DFT results

## CuSn(BO3)2 (space group P-1)
r2SCAN+U results
mean Bader charge (Cu): 1.34 e
mean Bader charge (Sn): 2.65 e
mean Bader charge (B): 2.42 e
mean Bader charge (O): -1.47 e

## C11H14O2S (space group P21, no. 4)
r2SCAN+rVV10 results
mean Bader charge (C): 0.04 e
mean Bader charge (H): 0.05 e
mean Bader charge (O): -1.22 e
mean Bader charge (S): 1.25 e

## Y2FeSi2 (space group Immm)
r2SCAN meta-GGA results
mean Bader charge (Y): 1.57 e
mean Bader charge (Fe): -0.53 e
mean Bader charge (Si): -1.31 e

## ZrMoCr4 (space group F-43m)
r2SCAN meta-GGA results
mean Bader charge (Zr): 1.41 e
mean Bader charge (Mo): -0.23 e
mean Bader charge (Cr): -0.30 e

## Ni14RhZn (space group Amm2, no. 38)
r2SCAN meta-GGA results
mean Bader charge (Ni): 0.00 e
mean Bader charge (Rh): -0.41 e
mean Bader charge (Zn): 0.36 e

## AgPb5Cl12 (space group C2/m, no. 12)
r2SCAN+rVV10 results
mean Bader charge (Ag): 0.86 e
mean Bader charge (Pb): 1.33 e
mean Bader charge (Cl): -0.63 e

## Sc6TeSe3 (space group P21/m, no. 11)
r2SCAN meta-GGA results
mean Bader charge (Sc): 1.20 e
mean Bader charge (Te): -1.89 e
mean Bader charge (Se): -1.76 e

## CoPdIrO6 (space group P-31c, no. 163)
r2SCAN+U results
mean Bader charge (Co): 1.53 e
mean Bader charge (Pd): 1.53 e
mean Bader charge (Ir): 2.23 e
mean Bader charge (O): -0.88 e